Relaxed structures from a DFT study of interstitial N at the C core of the basal 90° Shockley partial in SiC (P63mc)

They can include metastable forms and reference structures, such as a clean host or a free molecule. Learned potentials proposed many of the starting structures, and made any amorphous part.

The defect in the dipole's cell (C448NSi448, net moment 1 μB), relaxed in r2SCAN:
897
Lattice="19.5527 -20.1928 -1.5565 17.7566 20.1928 1.5522 0 0 12.3107" pbc="T T T"
C 17.566 -17.968 -0.018
Si 19.355 -17.342 -0.015
C 19.443 -15.45 -0.014
Si 15.93 -14.801 -0.013
Si 21.229 -14.819 -0.015
C 15.965 -12.912 -0.011
C 21.276 -12.918 -0.014
Si 14.201 -12.284 -0.009
Si 19.506 -12.291 -0.013
Si 24.84 -12.298 -0.018
C 14.206 -10.413 -0.008
C 19.521 -10.401 -0.012
C 24.861 -10.39 -0.014
Si 12.431 -9.8 -0.005
Si 17.745 -9.777 -0.011
Si 23.081 -9.751 -0.013
Si 28.429 -9.758 -0.014
C 12.424 -7.931 -0.005
C 17.732 -7.888 -0.011
C 23.079 -7.842 -0.012
C 28.443 -7.829 -0.009
Si 8.896 -7.316 -0.001
Si 14.193 -7.319 -0.013
Si 19.499 -7.249 -0.012
Si 24.86 -7.194 -0.01
Si 30.236 -7.207 -0.016
C 14.172 -5.459 -0.021
C 8.914 -5.446 0.001
C 19.454 -5.36 -0.015
C 24.835 -5.283 -0.007
C 30.264 -5.29 -0.022
Si 10.688 -4.856 0.029
Si 5.43 -4.775 0.003
Si 15.909 -4.78 -0.015
Si 21.215 -4.709 -0.015
Si 32.085 -4.692 -0.012
Si 26.623 -4.616 0.029
C 5.517 -2.883 0.012
C 15.834 -2.89 -0.023
C 21.106 -2.814 -0.021
C 32.165 -2.786 -0.019
Si 9.002 -2.391 0.048
Si 14.061 -2.306 -0.017
Si 3.792 -2.221 0.006
Si 19.293 -2.206 -0.021
Si 24.647 -2.113 0.007
Si 30.376 -2.109 -0.031
C 3.967 -0.325 0.006
C 19.085 -0.32 -0.025
C 36.001 -0.306 -0.011
C 10.727 -2.991 0.083
C 26.567 -2.682 0.088
N 9.26 -0.655 0.191
Si 12.109 0.181 0.223
Si 27.164 0.539 0.367
Si 25.074 0.539 1.399
C 20.214 -17.978 1.527
Si 22.017 -17.354 1.53
C 22.102 -15.459 1.526
C 16.796 -15.437 1.525
Si 18.573 -14.811 1.524
Si 23.899 -14.836 1.524
C 13.319 -12.888 1.531
C 18.618 -12.917 1.525
C 23.942 -12.927 1.524
Si 16.852 -12.29 1.527
Si 22.169 -12.29 1.525
C 11.548 -10.414 1.536
C 16.862 -10.41 1.528
C 22.188 -10.391 1.526
C 27.535 -10.402 1.526
Si 9.772 -9.803 1.537
Si 15.088 -9.794 1.533
Si 20.407 -9.764 1.527
Si 25.756 -9.747 1.526
C 9.772 -7.937 1.535
C 15.076 -7.916 1.534
C 20.397 -7.866 1.528
C 25.763 -7.827 1.528
Si 11.544 -7.344 1.542
Si 16.838 -7.279 1.529
Si 22.171 -7.225 1.527
Si 27.551 -7.185 1.534
C 6.282 -5.422 1.54
C 16.8 -5.399 1.526
C 22.128 -5.331 1.527
C 27.561 -5.266 1.545
Si 13.306 -4.881 1.526
Si 8.053 -4.831 1.545
Si 18.549 -4.741 1.525
Si 23.899 -4.674 1.53
Si 29.388 -4.656 1.531
C 13.308 -3.051 1.513
C 2.9 -2.854 1.544
C 18.448 -2.849 1.519
C 23.784 -2.78 1.531
C 29.456 -2.759 1.531
Si 6.413 -2.252 1.54
Si 16.656 -2.247 1.52
Si 21.949 -2.176 1.525
Si 33.118 -2.176 1.525
C 6.613 -0.357 1.531
C 16.456 -0.359 1.512
C 1.331 -0.312 1.543
C 21.697 -0.293 1.522
C 33.354 -0.284 1.497
Si 8.429 0.223 1.455
Si 14.658 0.231 1.479
Si 3.131 0.314 1.547
Si 19.898 0.324 1.527
Si 35.153 0.334 1.519
Si 29.921 0.393 1.521
C 8.734 2.105 1.458
C 14.353 2.123 1.54
C 3.321 2.206 1.541
C 19.715 2.216 1.532
C 24.901 2.39 1.547
Si 10.605 2.692 1.541
Si 5.135 2.823 1.533
Si 16.126 2.799 1.536
Si 21.459 2.866 1.533
Si 31.848 2.89 1.541
C 10.614 4.62 1.536
C 5.22 4.719 1.535
C 16.041 4.69 1.536
C 21.384 4.751 1.543
C 31.911 4.776 1.542
Si 7.026 5.328 1.521
Si 12.416 5.271 1.537
Si 17.816 5.344 1.539
Si 28.416 5.459 1.549
C 7.062 7.244 1.534
C 12.418 7.197 1.54
C 17.783 7.242 1.543
C 28.418 7.323 1.548
Si 10.638 7.848 1.54
Si 15.995 7.853 1.543
Si 21.335 7.894 1.547
C 10.652 9.768 1.543
C 16 9.753 1.546
C 21.329 9.774 1.548
Si 14.224 10.393 1.545
Si 19.558 10.4 1.547
C 14.253 12.302 1.547
C 19.581 12.294 1.549
Si 16.043 12.926 1.548
C 16.102 14.821 1.55
Si 16.257 17.992 1.549
C 11.547 -5.492 1.553
C 8.112 -2.959 1.553
Si 11.62 -2.382 1.645
Si 27.663 -2.092 1.604
C 30.073 2.287 1.556
Si 26.653 2.994 1.6
C 26.655 4.85 1.575
Si 23.136 5.409 1.551
C 23.112 7.29 1.552
Si 26.645 7.922 1.555
C 26.643 9.784 1.551
Si 24.871 10.402 1.551
C 24.879 12.277 1.552
Si 21.358 12.915 1.55
C 21.408 14.801 1.553
Si 17.899 15.451 1.551
C 18.009 17.348 1.554
C 28.151 -0.238 1.733
C 12.116 -0.561 2.067
C 13.658 -0.529 2.845
Si 14.063 -2.358 3.039
Si 24.688 -2.117 3.039
C 9.183 -0.411 2.96
C 30.815 -0.251 3.011
C 24.41 -0.234 2.995
Si 22.554 0.362 3.041
Si 32.557 0.358 3.049
Si 7.852 2.772 3.037
C 17.561 -17.967 3.061
Si 19.35 -17.34 3.063
C 19.439 -15.448 3.063
Si 15.94 -14.787 3.065
Si 21.226 -14.818 3.063
C 15.971 -12.905 3.067
C 21.274 -12.917 3.063
Si 14.203 -12.286 3.071
Si 19.504 -12.29 3.065
Si 24.842 -12.298 3.062
C 14.208 -10.416 3.074
C 19.52 -10.4 3.067
C 24.862 -10.389 3.065
Si 12.434 -9.806 3.076
Si 17.743 -9.778 3.069
Si 23.081 -9.751 3.065
Si 28.43 -9.755 3.067
C 12.428 -7.941 3.08
C 17.729 -7.888 3.071
C 23.079 -7.842 3.066
C 28.443 -7.827 3.074
Si 8.896 -7.334 3.074
Si 14.191 -7.317 3.081
Si 19.496 -7.249 3.068
Si 24.861 -7.195 3.067
Si 30.237 -7.206 3.075
C 8.914 -5.475 3.071
C 14.169 -5.452 3.085
C 19.449 -5.361 3.068
C 24.837 -5.286 3.066
C 30.266 -5.29 3.083
Si 10.673 -4.871 3.089
Si 5.433 -4.773 3.077
Si 15.911 -4.789 3.069
Si 21.21 -4.711 3.066
Si 32.092 -4.7 3.073
Si 26.626 -4.618 3.073
C 10.698 -3.012 3.115
C 5.527 -2.878 3.078
C 15.837 -2.907 3.062
C 21.093 -2.819 3.063
C 32.184 -2.805 3.076
C 26.576 -2.686 3.075
Si 9.008 -2.308 3.05
Si 3.801 -2.221 3.082
Si 19.279 -2.208 3.064
Si 30.414 -2.113 3.068
C 3.987 -0.325 3.084
C 19.049 -0.324 3.06
C 35.993 -0.303 3.07
Si 0.493 0.323 3.086
Si 5.789 0.287 3.082
Si 17.245 0.292 3.056
C 11.447 2.069 3.122
C 6.016 2.176 3.072
C 17.052 2.185 3.065
C 22.346 2.248 3.074
C 32.7 2.252 3.074
C 27.517 2.378 3.146
Si 13.34 2.68 3.067
Si 18.808 2.835 3.067
Si 24.061 2.934 3.097
Si 34.473 2.867 3.072
Si 29.267 2.998 3.091
C 13.313 4.614 3.071
C 7.913 4.675 3.058
C 18.723 4.722 3.074
C 24.02 4.806 3.1
C 29.29 4.85 3.083
Si 9.723 5.283 3.078
Si 15.11 5.293 3.073
Si 20.485 5.373 3.08
Si 25.773 5.45 3.108
Si 31.061 5.432 3.082
C 9.741 7.211 3.08
C 15.096 7.209 3.079
C 20.453 7.264 3.084
C 25.763 7.317 3.097
Si 13.313 7.843 3.078
Si 7.964 7.873 3.076
Si 18.671 7.874 3.081
Si 23.989 7.914 3.09
Si 29.304 7.916 3.088
C 13.324 9.754 3.082
C 18.67 9.764 3.084
C 23.985 9.783 3.088
Si 11.549 10.414 3.082
Si 16.895 10.393 3.083
Si 22.214 10.404 3.087
C 11.569 12.34 3.085
C 16.923 12.294 3.086
C 22.229 12.289 3.089
Si 13.368 12.947 3.084
Si 18.706 12.922 3.087
Si 24.004 12.895 3.09
C 13.416 14.848 3.085
C 18.764 14.813 3.09
Si 20.551 15.444 3.092
Si 15.226 15.464 3.087
C 15.33 17.363 3.087
Si 18.915 17.984 3.093
Si 10.955 0.198 3.259
Si 27.87 0.566 3.438
Si 8.412 0.237 4.5
Si 14.457 0.232 4.516
Si 29.963 0.539 4.469
C 20.212 -17.976 4.6
Si 22.013 -17.351 4.603
C 22.1 -15.456 4.601
C 16.793 -15.439 4.603
Si 18.571 -14.811 4.603
Si 23.897 -14.833 4.599
C 13.316 -12.895 4.61
C 18.616 -12.916 4.604
C 23.941 -12.925 4.599
Si 16.851 -12.289 4.607
Si 22.168 -12.288 4.601
C 11.549 -10.415 4.616
C 16.861 -10.409 4.609
C 22.188 -10.39 4.604
C 27.534 -10.398 4.603
Si 9.774 -9.807 4.614
Si 15.087 -9.791 4.614
Si 20.408 -9.762 4.605
Si 25.757 -9.744 4.604
C 9.775 -7.944 4.611
C 15.075 -7.913 4.62
C 20.399 -7.863 4.606
C 25.762 -7.823 4.606
Si 11.545 -7.34 4.617
Si 16.836 -7.275 4.613
Si 22.174 -7.222 4.605
Si 27.546 -7.175 4.612
C 11.537 -5.483 4.626
C 6.283 -5.429 4.61
C 16.794 -5.394 4.615
C 22.134 -5.325 4.604
C 27.539 -5.241 4.623
Si 8.057 -4.839 4.599
Si 13.275 -4.821 4.617
Si 18.541 -4.737 4.607
Si 23.91 -4.666 4.603
Si 29.343 -4.605 4.608
C 8.124 -2.965 4.569
C 2.904 -2.852 4.62
C 13.228 -2.93 4.61
C 18.427 -2.843 4.603
C 23.817 -2.764 4.593
C 29.339 -2.631 4.603
Si 6.425 -2.268 4.612
Si 16.625 -2.239 4.6
Si 21.959 -2.172 4.595
Si 33.129 -2.177 4.607
C 6.63 -0.368 4.628
C 16.335 -0.358 4.556
C 1.359 -0.312 4.627
C 21.694 -0.293 4.569
C 33.355 -0.285 4.603
Si 3.178 0.309 4.644
Si 19.891 0.324 4.584
Si 35.152 0.335 4.612
Si 25.116 0.39 4.594
C 8.738 2.124 4.58
C 14.328 2.129 4.582
C 3.342 2.201 4.63
C 19.709 2.216 4.603
C 24.949 2.289 4.628
C 30.13 2.389 4.62
Si 5.165 2.805 4.633
Si 16.113 2.789 4.592
Si 21.451 2.866 4.609
Si 31.881 2.933 4.615
C 10.617 4.644 4.635
C 5.231 4.708 4.622
C 16.037 4.685 4.608
C 21.381 4.753 4.617
C 26.652 4.837 4.65
C 31.931 4.804 4.618
Si 7.035 5.323 4.612
Si 12.423 5.28 4.615
Si 17.813 5.341 4.611
Si 23.129 5.422 4.626
Si 28.417 5.448 4.633
C 7.065 7.242 4.616
C 12.421 7.204 4.618
C 17.783 7.24 4.618
C 23.107 7.298 4.627
C 28.419 7.316 4.629
Si 10.64 7.854 4.619
Si 15.997 7.855 4.615
Si 21.332 7.896 4.623
Si 26.646 7.919 4.633
C 10.653 9.772 4.621
C 16.001 9.755 4.619
C 21.328 9.776 4.624
C 26.643 9.78 4.629
Si 14.225 10.396 4.619
Si 19.557 10.401 4.623
Si 24.87 10.397 4.628
C 14.253 12.305 4.622
C 19.581 12.295 4.625
C 24.877 12.27 4.627
Si 16.043 12.927 4.623
Si 21.358 12.916 4.627
C 16.102 14.823 4.625
C 21.41 14.803 4.629
Si 17.899 15.453 4.628
C 18.009 17.351 4.631
Si 16.255 17.993 4.628
Si 11.457 -2.377 4.692
Si 27.382 -2.062 4.67
Si 10.609 2.728 4.651
Si 26.659 2.976 4.673
C 26.891 -0.231 4.796
C 10.946 -0.564 5.001
C 9.476 -0.557 5.747
C 17.563 -17.968 6.135
Si 19.35 -17.341 6.137
C 19.439 -15.448 6.14
Si 15.929 -14.801 6.143
Si 21.224 -14.816 6.138
C 15.964 -12.912 6.145
C 21.273 -12.916 6.14
Si 14.2 -12.284 6.148
Si 19.504 -12.289 6.142
Si 24.84 -12.294 6.137
C 19.52 -10.399 6.144
C 24.861 -10.387 6.141
Si 17.744 -9.775 6.147
Si 28.431 -9.754 6.142
Si 23.081 -9.75 6.142
C 17.731 -7.885 6.149
C 23.079 -7.841 6.144
C 28.444 -7.827 6.147
Si 8.892 -7.343 6.146
Si 19.498 -7.247 6.145
Si 24.861 -7.193 6.145
Si 30.237 -7.205 6.139
C 8.907 -5.492 6.137
C 19.451 -5.357 6.144
C 24.835 -5.282 6.149
C 30.264 -5.289 6.134
Si 5.428 -4.793 6.147
Si 21.212 -4.707 6.141
Si 32.085 -4.692 6.143
C 5.519 -2.906 6.14
C 15.797 -2.872 6.147
C 21.096 -2.812 6.135
C 32.164 -2.786 6.136
Si 8.995 -2.382 6.09
Si 19.276 -2.203 6.135
Si 30.376 -2.109 6.124
C 13.763 -0.384 6.137
C 19.039 -0.318 6.12
C 24.232 -0.259 6.097
C 36.007 -0.305 6.142
C 30.636 -0.218 6.076
Si 17.206 0.296 6.113
Si 22.488 0.353 6.118
Si 32.489 0.368 6.12
C 17.038 2.189 6.133
C 22.336 2.249 6.143
Si 7.918 2.758 6.144
Si 13.434 2.777 6.141
Si 18.802 2.832 6.14
Si 24.055 2.938 6.15
C 13.362 4.675 6.149
Si 15.14 5.324 6.149
C 14.204 -10.414 6.151
Si 12.431 -9.799 6.156
C 12.423 -7.928 6.163
Si 14.183 -7.297 6.156
C 14.151 -5.421 6.16
Si 10.668 -4.892 6.176
Si 15.894 -4.764 6.15
Si 26.623 -4.615 6.184
C 10.68 -3.064 6.209
C 26.568 -2.682 6.243
Si 14.012 -2.27 6.156
Si 3.808 -2.228 6.161
Si 24.647 -2.112 6.161
C 4.056 -0.333 6.199
Si 0.494 0.324 6.155
Si 5.923 0.259 6.235
C 11.655 2.128 6.168
C 6.07 2.159 6.184
C 32.687 2.253 6.152
C 27.505 2.357 6.225
Si 29.259 2.946 6.174
Si 34.467 2.865 6.153
C 7.931 4.674 6.153
C 18.721 4.722 6.151
C 24.017 4.808 6.158
C 29.283 4.819 6.17
Si 9.735 5.304 6.168
Si 20.484 5.372 6.155
Si 25.772 5.447 6.182
Si 31.054 5.42 6.16
C 9.744 7.224 6.163
C 15.112 7.229 6.156
C 20.453 7.263 6.16
C 25.763 7.315 6.174
Si 7.965 7.879 6.155
Si 13.324 7.852 6.154
Si 18.672 7.875 6.157
Si 23.988 7.911 6.168
Si 29.305 7.917 6.166
C 13.329 9.759 6.158
C 18.669 9.764 6.16
C 23.984 9.78 6.166
Si 11.552 10.413 6.16
Si 16.895 10.394 6.159
Si 22.213 10.402 6.164
C 11.576 12.33 6.163
C 16.922 12.295 6.162
C 22.228 12.286 6.165
Si 13.371 12.944 6.164
Si 18.705 12.922 6.164
Si 24.003 12.889 6.165
C 13.422 14.844 6.167
C 18.764 14.813 6.166
Si 20.552 15.443 6.168
Si 15.23 15.463 6.166
C 15.338 17.361 6.167
Si 18.921 17.985 6.171
Si 11.977 0.232 6.28
Si 27.165 0.54 6.523
Si 9.436 0.231 7.454
C 8.089 -3.022 7.612
C 33.353 -0.284 7.65
Si 25.074 0.539 7.553
C 8.955 2.128 7.617
C 20.207 -17.978 7.675
Si 22.007 -17.351 7.674
C 22.097 -15.455 7.676
C 16.795 -15.437 7.68
Si 18.572 -14.81 7.679
Si 23.894 -14.831 7.67
C 13.318 -12.888 7.686
C 18.616 -12.915 7.681
C 23.939 -12.923 7.675
Si 16.85 -12.289 7.682
Si 22.167 -12.288 7.678
C 11.546 -10.412 7.695
C 16.86 -10.408 7.684
C 22.188 -10.389 7.681
C 27.536 -10.4 7.68
Si 9.772 -9.8 7.695
Si 15.086 -9.788 7.688
Si 20.407 -9.763 7.682
Si 25.757 -9.746 7.681
C 9.77 -7.932 7.695
C 15.074 -7.907 7.69
C 20.398 -7.865 7.683
C 25.764 -7.826 7.683
Si 11.54 -7.327 7.707
Si 16.835 -7.269 7.686
Si 22.172 -7.224 7.682
Si 27.551 -7.184 7.69
C 11.527 -5.467 7.722
C 6.269 -5.441 7.691
C 16.792 -5.385 7.685
C 22.129 -5.33 7.681
C 27.561 -5.265 7.7
Si 8.046 -4.865 7.663
Si 13.263 -4.798 7.699
Si 18.543 -4.734 7.681
Si 23.899 -4.673 7.684
Si 29.388 -4.656 7.687
C 2.905 -2.862 7.696
C 13.196 -2.907 7.704
C 18.433 -2.841 7.677
C 23.783 -2.779 7.684
C 29.456 -2.759 7.686
Si 6.387 -2.347 7.695
Si 11.427 -2.306 7.736
Si 16.634 -2.229 7.681
Si 21.947 -2.174 7.677
Si 33.118 -2.177 7.679
C 1.34 -0.314 7.692
C 16.407 -0.344 7.674
C 21.689 -0.292 7.669
Si 3.145 0.31 7.701
Si 14.598 0.275 7.68
Si 19.885 0.326 7.668
Si 35.151 0.334 7.67
Si 29.92 0.393 7.676
C 3.329 2.204 7.696
C 14.368 2.168 7.687
C 19.709 2.218 7.679
C 30.073 2.287 7.712
C 24.901 2.39 7.702
Si 5.153 2.813 7.692
Si 10.742 2.773 7.706
Si 16.139 2.814 7.683
Si 21.455 2.866 7.685
Si 31.847 2.89 7.697
C 5.226 4.715 7.691
C 10.674 4.672 7.703
C 16.054 4.705 7.69
C 21.382 4.752 7.696
C 26.654 4.85 7.73
C 31.911 4.775 7.698
Si 7.031 5.334 7.678
Si 12.457 5.314 7.695
Si 17.824 5.351 7.692
Si 23.135 5.409 7.705
Si 28.416 5.458 7.705
C 7.062 7.25 7.69
C 12.434 7.224 7.696
C 17.789 7.247 7.697
C 23.111 7.289 7.706
C 28.419 7.323 7.704
Si 10.646 7.858 7.7
Si 16.004 7.864 7.696
Si 21.334 7.892 7.701
Si 26.645 7.921 7.711
C 10.654 9.775 7.701
C 16.003 9.76 7.699
C 21.328 9.772 7.701
C 26.642 9.783 7.708
Si 14.226 10.397 7.7
Si 19.557 10.399 7.7
Si 24.868 10.395 7.705
C 14.253 12.305 7.702
C 19.578 12.291 7.702
C 24.872 12.265 7.704
Si 16.044 12.926 7.702
Si 21.355 12.91 7.704
C 16.103 14.822 7.704
C 21.405 14.794 7.705
Si 17.9 15.451 7.706
C 18.012 17.348 7.708
Si 16.26 17.992 7.704
Si 27.663 -2.092 7.759
C 11.193 -0.41 7.842
Si 26.652 2.994 7.755
C 6.728 -0.503 7.861
C 28.151 -0.238 7.889
C 8.21 -0.494 8.587
C 24.408 -0.234 9.148
Si 7.911 2.758 9.146
C 17.561 -17.968 9.216
Si 19.349 -17.341 9.216
C 19.438 -15.449 9.218
Si 15.94 -14.788 9.22
Si 21.224 -14.817 9.216
C 15.97 -12.904 9.223
C 21.274 -12.916 9.218
Si 14.202 -12.285 9.226
Si 19.504 -12.29 9.22
Si 24.841 -12.298 9.213
C 14.205 -10.414 9.226
C 19.52 -10.4 9.221
C 24.862 -10.389 9.219
Si 12.432 -9.798 9.233
Si 17.743 -9.776 9.223
Si 23.081 -9.751 9.22
Si 28.43 -9.756 9.222
C 12.426 -7.929 9.238
C 17.731 -7.886 9.222
C 23.08 -7.842 9.221
C 28.443 -7.828 9.23
Si 8.89 -7.32 9.232
Si 14.187 -7.299 9.227
Si 19.498 -7.248 9.221
Si 24.862 -7.195 9.222
Si 30.237 -7.206 9.232
C 8.893 -5.456 9.228
C 14.157 -5.424 9.225
C 19.451 -5.359 9.219
C 24.838 -5.286 9.221
C 30.266 -5.29 9.239
Si 5.427 -4.798 9.24
Si 10.637 -4.818 9.242
Si 15.898 -4.762 9.224
Si 21.212 -4.71 9.219
Si 32.092 -4.7 9.229
Si 26.626 -4.618 9.228
C 15.806 -2.87 9.221
C 21.097 -2.818 9.215
C 32.184 -2.805 9.231
C 26.575 -2.686 9.23
Si 8.83 -2.306 9.153
Si 14.023 -2.263 9.233
Si 3.797 -2.238 9.24
Si 19.284 -2.204 9.213
Si 24.688 -2.117 9.193
Si 30.414 -2.113 9.223
C 13.787 -0.377 9.241
C 3.959 -0.338 9.246
C 19.06 -0.32 9.204
C 30.814 -0.251 9.167
C 35.987 -0.304 9.219
Si 0.481 0.323 9.229
Si 17.264 0.303 9.205
Si 22.551 0.362 9.19
Si 32.557 0.357 9.203
C 6.04 2.152 9.211
C 17.058 2.197 9.22
C 22.343 2.249 9.227
C 32.699 2.251 9.229
Si 13.45 2.783 9.244
Si 18.813 2.841 9.222
Si 34.472 2.867 9.227
Si 29.267 2.998 9.247
C 7.93 4.67 9.194
C 13.367 4.679 9.234
C 18.728 4.729 9.231
C 29.289 4.85 9.239
Si 9.743 5.284 9.236
Si 15.146 5.33 9.233
Si 20.488 5.376 9.235
Si 31.06 5.432 9.238
C 9.746 7.213 9.238
C 15.113 7.233 9.236
C 20.456 7.266 9.24
Si 7.967 7.875 9.231
Si 13.324 7.854 9.238
Si 18.675 7.878 9.237
Si 23.988 7.913 9.246
Si 29.304 7.917 9.244
C 13.327 9.762 9.24
C 18.67 9.766 9.24
C 23.983 9.781 9.245
Si 11.55 10.418 9.24
Si 16.896 10.395 9.239
Si 22.211 10.399 9.242
C 11.57 12.342 9.241
C 16.923 12.295 9.241
C 22.223 12.281 9.243
Si 13.369 12.947 9.24
Si 18.705 12.92 9.242
Si 23.997 12.883 9.243
C 13.416 14.848 9.24
C 18.765 14.811 9.244
Si 20.553 15.436 9.246
Si 15.227 15.464 9.242
C 15.33 17.362 9.24
Si 18.92 17.982 9.246
C 5.52 -2.919 9.252
C 10.598 -2.922 9.267
Si 5.75 0.255 9.262
C 11.665 2.122 9.274
C 27.516 2.378 9.301
Si 24.06 2.934 9.251
C 24.019 4.806 9.255
Si 25.772 5.45 9.264
C 25.763 7.317 9.253
Si 11.967 0.229 9.366
Si 27.869 0.565 9.594
Si 8.312 0.27 10.309
Si 29.964 0.538 10.624
Si 23.896 -14.833 10.747
C 23.819 -2.764 10.747
Si 21.963 -2.173 10.747
C 16.454 -0.345 10.745
C 21.701 -0.293 10.721
Si 14.652 0.269 10.744
Si 19.903 0.325 10.735
Si 25.114 0.39 10.749
C 8.74 2.121 10.694
Si 7.032 5.321 10.746
C 20.21 -17.977 10.754
Si 22.01 -17.35 10.753
C 22.1 -15.456 10.753
C 16.794 -15.439 10.759
Si 18.573 -14.813 10.759
C 13.315 -12.894 10.765
C 18.618 -12.918 10.76
C 23.942 -12.925 10.752
Si 16.852 -12.29 10.762
Si 22.168 -12.289 10.756
C 11.546 -10.411 10.769
C 16.862 -10.41 10.763
C 22.188 -10.391 10.758
C 27.534 -10.404 10.757
Si 9.773 -9.796 10.772
Si 15.089 -9.792 10.762
Si 20.408 -9.763 10.76
Si 25.757 -9.747 10.758
C 9.771 -7.926 10.77
C 15.079 -7.916 10.759
C 20.4 -7.864 10.76
C 25.762 -7.825 10.762
Si 11.539 -7.317 10.77
Si 16.838 -7.274 10.76
Si 22.175 -7.222 10.759
Si 27.546 -7.176 10.768
C 6.283 -5.425 10.779
C 11.527 -5.448 10.773
C 16.799 -5.391 10.756
C 22.136 -5.326 10.758
C 27.538 -5.242 10.779
Si 8.05 -4.813 10.77
Si 13.28 -4.821 10.766
Si 18.548 -4.737 10.757
Si 23.911 -4.667 10.758
Si 29.342 -4.605 10.763
C 2.898 -2.859 10.777
C 8.113 -2.927 10.783
C 13.229 -2.946 10.763
C 18.445 -2.845 10.752
C 29.339 -2.631 10.758
Si 11.472 -2.366 10.821
Si 6.403 -2.261 10.793
Si 16.654 -2.231 10.752
Si 33.129 -2.178 10.762
Si 27.381 -2.062 10.825
C 6.594 -0.368 10.808
C 1.324 -0.314 10.772
C 33.355 -0.285 10.758
Si 3.121 0.312 10.78
Si 35.15 0.334 10.766
C 3.324 2.204 10.765
C 14.384 2.163 10.775
C 19.711 2.218 10.759
C 24.947 2.288 10.783
C 30.131 2.389 10.775
Si 10.66 2.659 10.791
Si 5.146 2.816 10.753
Si 16.149 2.815 10.768
Si 21.452 2.867 10.765
Si 31.881 2.933 10.771
Si 26.658 2.975 10.828
C 10.634 4.605 10.782
C 5.224 4.714 10.759
C 16.057 4.705 10.771
C 21.382 4.754 10.774
C 26.652 4.836 10.805
C 31.931 4.804 10.774
Si 12.431 5.282 10.773
Si 17.826 5.352 10.772
Si 23.13 5.423 10.783
Si 28.416 5.448 10.788
C 7.063 7.24 10.763
C 12.422 7.205 10.773
C 17.79 7.248 10.776
C 23.108 7.299 10.785
C 28.418 7.316 10.784
Si 10.641 7.853 10.776
Si 16.003 7.862 10.776
Si 21.333 7.896 10.781
Si 26.646 7.922 10.79
C 10.653 9.772 10.777
C 16.003 9.759 10.779
C 21.327 9.775 10.782
C 26.643 9.785 10.787
Si 14.226 10.397 10.779
Si 19.556 10.4 10.78
Si 24.869 10.399 10.784
C 14.253 12.306 10.78
C 19.578 12.291 10.782
C 24.874 12.273 10.784
Si 16.043 12.927 10.78
Si 21.355 12.909 10.783
C 16.102 14.822 10.781
C 21.404 14.791 10.786
Si 17.899 15.451 10.783
C 18.008 17.349 10.783
Si 16.254 17.992 10.78
C 11.229 -0.499 10.983
C 26.889 -0.231 10.95
C 9.764 -0.393 11.186
C 30.637 -0.218 12.231
Si 7.84 2.761 12.246
C 13.881 -0.414 12.258
C 24.232 -0.26 12.253
Si 0.484 0.324 12.312
Si 5.773 0.293 12.321
Si 17.281 0.298 12.285
Si 22.489 0.352 12.275
Si 32.49 0.368 12.276
C 6.002 2.181 12.298
C 17.058 2.19 12.306
C 22.336 2.248 12.3
C 32.688 2.253 12.308
Si 13.429 2.758 12.317
Si 18.814 2.837 12.305
Si 24.055 2.938 12.306
Si 29.258 2.946 12.329
Si 34.469 2.864 12.309
C 7.911 4.67 12.285
C 13.35 4.657 12.311
C 18.727 4.725 12.311
C 24.017 4.808 12.314
C 29.283 4.819 12.325
Si 9.722 5.277 12.306
Si 15.134 5.318 12.308
Si 20.488 5.374 12.315
Si 25.772 5.448 12.338
Si 31.053 5.421 12.315
C 9.741 7.208 12.311
C 15.107 7.223 12.312
C 20.455 7.265 12.319
C 25.762 7.316 12.329
Si 13.317 7.842 12.314
Si 7.964 7.871 12.306
Si 18.673 7.876 12.317
Si 23.988 7.914 12.324
Si 29.303 7.919 12.32
C 13.327 9.753 12.316
C 18.67 9.765 12.319
C 23.985 9.784 12.324
Si 11.551 10.41 12.317
Si 16.895 10.393 12.319
Si 22.214 10.404 12.321
C 11.576 12.329 12.319
C 16.922 12.294 12.32
C 22.229 12.288 12.323
Si 13.371 12.944 12.32
Si 18.705 12.921 12.321
Si 24.005 12.894 12.325
C 13.422 14.844 12.322
C 18.762 14.812 12.323
Si 20.55 15.439 12.325
Si 15.23 15.463 12.321
C 15.337 17.361 12.321
Si 18.913 17.982 12.324
C 11.634 2.062 12.37
C 27.505 2.356 12.38
